Computed values

At the HISS level, N substituting for O (N_O) in theta-Al2O3 (O site, CN = 4 (Al), d_avg = 1.93 Å, M = 1 μB (q = 0), 0 μB (q = -1), metastable at q = 0) (remark: such values missed their lab check) shows an emission linewidth at 0 K for electron capture by the 0 charge state of 0.81 eV and an emission FWHM at 0 K for hole capture in charge state -1 of 0.74 eV.
At the DD-r²SCAN level, Al substituting for Hf next to a missing O atom (Al_Hf–v_O) in monoclinic HfO2 [P21/c] (O site in a shell of 3 Hf, mean radius 2.08 Å, charge states +1 and 0 with net moments of 0 μB and 1 μB respectively) (remark: such values missed their lab check) shows an emission linewidth at 0 K for electron capture by the +1 charge state of 0.50 eV.
At the DD-r²SCAN level, a substitutional Sb atom next to a C interstitial (Sb_Si–C_i) in diamond cubic Si (net spin moment: 1 μB for charge 0, 0 μB for charge -1) (remark: such values missed their lab check) shows an emission FWHM at 0 K for hole capture in charge state -1 of 0.11 eV.
According to DFT (r2SCAN), Al substituting for Ga next to Fe substituting for Ga (Al_Ga–Fe_Ga) in wurtzite GaN [P63mc] (net spin moment: 5 μB for charge 0, 4 μB for charge -1) (remark: one charge would lose its carrier to a band; such values missed their lab check) has an emission FWHM at 0 K for hole capture in charge state -1 of 0.43 eV.
According to hybrid DFT (HSE06), W substituting for Si (W_Si) in 3C-SiC [F-43m] (net spin moment: 0 μB for charge +2, 1 μB for charge +1) (remark: such values missed their lab check) has an emission linewidth at 0 K for electron capture by the +2 charge state of 0.39 eV and an emission FWHM at 0 K for hole capture in charge state +1 of 0.40 eV.
At the DFT (r2SCAN) level, C substituting for N next to a missing Al atom (C_N–v_Al) in wurtzite AlN [P63mc] (total spin moment of 0 μB in the -2 charge state and 1 μB in the -3 charge state, with a metastable structure in the -2 charge state) (remark: the pair isn't bound at some charges; such values missed their lab check) shows an emission linewidth at 0 K for electron capture by the -2 charge state of 0.46 eV and an emission FWHM at 0 K for hole capture in charge state -3 of 0.44 eV.
At the DFT (r2SCAN) level, Cu on Y's site in cubic Y2O3 [Ia-3] (on the Y site with 6 O neighbours at a mean 2.28 Å, net spin 1 μB at charge -1 and 0 μB at charge -2) (remark: it has rearranged away from the named sites; the host also self-traps holes; such values missed their lab check) shows an emission FWHM at 0 K for hole capture in charge state -2 of 0.46 eV.
At the hybrid DFT (HSE06) level, Ge on Si's site next to a vacancy of O in alpha-quartz SiO2 [P3221] (net spin 1 μB at charge +1 and 0 μB at charge 0, in a metastable form at charge 0) (remark: one charge is never the lowest (negative U); such values missed their lab check) shows an emission linewidth at 0 K for electron capture by the +1 charge state of 0.66 eV and an emission FWHM at 0 K for hole capture in charge state 0 of 0.62 eV.
At the hybrid DFT (HSE06) level, a Si-vacancy complex (Si_C–v_C) in C [Fd-3m] (net spin moment: 1 μB for charge +1, 2 μB for charge 0) (remark: such values missed their lab check) shows an emission linewidth at 0 K for electron capture by the +1 charge state of 0.15 eV.
At the DFT (r2SCAN) level, Al substituting for Si next to a Si antisite on the N site (Al_Si–Si_N) in β-Si3N4 [P63/m] (N site in a shell of 3 Si, mean radius 1.74 Å, charge states -1 and -2 with net moments of 1 μB and 0 μB respectively) (remark: one charge is never the lowest (negative U); the pair isn't bound at some charges; such values missed their lab check) shows an emission linewidth at 0 K for electron capture by the -1 charge state of 0.52 eV and an emission FWHM at 0 K for hole capture in charge state -2 of 0.53 eV.
According to HISS, Zr on Ga's site in zinc-blende GaAs [F-43m] (net spin 0 μB at charge +1 and 1 μB at charge 0) (remark: such values missed their lab check) has an emission linewidth at 0 K for electron capture by the +1 charge state of 0.11 eV and an emission FWHM at 0 K for hole capture in charge state 0 of 0.11 eV.
At the DD-r²SCAN level, N substituting for O (N_O) in ordered Hf0.5Zr0.5O2 [Pc] (O site, CN = 2 Hf + 1 Zr, ⟨d⟩ = 2.11 Å, M = 1 μB (q = +2) and 0 μB (q = +1), metastable geometry for q = +1) (remark: such values missed their lab check) shows an emission linewidth at 0 K for electron capture by the +2 charge state of 0.56 eV.